First-principles data

## [WO(O<sub>2</sub>)<sub>2</sub>(H<sub>2</sub>O)<sub>2</sub>] species in an aqueous medium, pentagonal bipyramidal, singlet, ligand bound by 4 O; ligand, in any protonation state: peroxide
B3LYP-D4/C-PCM with 12 explicit outer waters results
W–O(ligand) distance (mean): 1.954 Å
average W–O(oxo) bond length: 1.727 Å
⟨r(W–OH2)⟩: 2.196 Å
number of H-bonds donated to outer-shell waters: 4
number of HOH···solute hydrogen bonds from the outer waters: 4